According to PBE, Hg2STe (space group P3m1) (uniaxial strain ∥ [0001]: -1%) has a calculated VBM–CBM gap of 0.00 eV.
According to PBE, K4Li2AsP (space group Amm2) ((001)-plane biaxial strain: +1.5%) has a V/N of 30.4 A^3/atom.
According to PBEsol, CrBiMoSb3 (space group Pm) has a magnetic moment per atom of 0.52 μ_B/atom.
According to SevenNet-0 (machine-learned potential), Hg4Se3Te (space group P3m1) has a V/N of 32.4 A^3/atom.